Calculated properties

r2SCAN run on Ra3TiTa4O15 in Pc finished: formation energy per atom = -3.3 eV/atom
r2SCAN run on LiMgIn in P63/mmc finished: formation energy per atom = -0.3 eV/atom
r2SCAN run on MnB4 in Pnnm finished: formation energy per atom = -0.2 eV/atom
r2SCAN run on Ba7Pd5 in C2/m finished: formation energy per atom = -0.5 eV/atom
r2SCAN run on Sc3SnB in Pm-3m finished: formation energy per atom = -0.7 eV/atom
r2SCAN+rVV10 run on InSb2Te in P-3m1 finished: formation energy per atom = -0.2 eV/atom
r2SCAN run on LiSr3RuO6 in R-3c finished: formation energy per atom = -2.5 eV/atom
r2SCAN+rVV10 run on Sc2CoCuSn2 in P3m1 finished: formation energy per atom = -0.5 eV/atom